PBEsol ΔSCF on r2SCAN+rVV10 geometries run on a-SiO2 (4.1 F/nm²), surface O atom (bonded to Si, and to Hf of the adsorbate; 0.1 Å below the adsorbate-free surface's top heavy atom) beside reacted Hf(OMe)4 (split into C3H9HfO3 (on O) and CH3O (on Si)), coverage 0.69 per nm² (remark: its lab check passed, but had no case like this; one small patch, and a learned potential made the glass; the surface is metastable, as it has a lower form; other products may be lower) finished: O 1s XPS peak position on a binding-energy scale zeroed at the adsorbate-free surface's vacuum level and calibrated with one measured line = 537.10 eV, binding energy offset of the oxygen 1s photoemission peak from the substrate's own peak = -1.67 eV